First-principles data

When an unsupported (101) nanosheet comprising 5 cationic layers of t-Hf₀.₅Zr₀.₅O₂ (P42/nmc) (orientation given in the axes of a 3.6 × 3.6 × 5.2 Å cell, Hf planes alternating with Zr planes, 1 HCl per surface, in-plane cell area 45 Å²) is calculated with r2SCAN+rVV10 (remark: not checked against measurements), the tensile surface stress along the 7.16 Å in-plane lattice vector (compression negative) is 2.55 N/m, the surface stress perpendicular to the 7.16 Å cell edge (tensile positive) is 3.79 N/m and the magnitude of the surface shear stress along the 7.16 Å cell edge is 0.16 N/m.